## Y4InGaN2 in P-6m2, hexagonal
GGA-PBEsol results
heat of formation: -1.13 eV/atom

## SrPtO3 in Cmcm, orthorhombic
HSE results
lattice parameter along the a axis: 3.185 Å
cell parameter along the b axis: 10.35 Å
lattice constant c: 7.518 Å
density: 8.862 g/cm^3
average nearest-neighbor distance: 2.115 Å

## CdO in P3221, trigonal, lattice fixed to that of HgO
LDA results
density of states within about 0.4 eV of the Fermi energy: 0.220 states/eV per atom

## Mn2C in Pnnm, orthorhombic, all spins aligned parallel
HSE results
magnetic moment: 1.79 μ_B/atom

## PuRhIn in P-62m, hexagonal
GGA-PBEsol results
remark: not the ground state
heat of formation: -0.55 eV/atom

## GeSi5 in C222, orthorhombic, +3% isotropic strain within the (001) plane
rSCAN results
average volume per atom: 21.3 Å³ per atom

## MoAs in P63/mmc, hexagonal
LDA results
average volume per atom: 15.6 Å³ per atom

## SrAuGe2 in Cmcm, +2% biaxial strain in the (001) plane, other dimensions held
BLYP results
density of states within about 0.2 eV of the Fermi energy: 0.382 states/eV per atom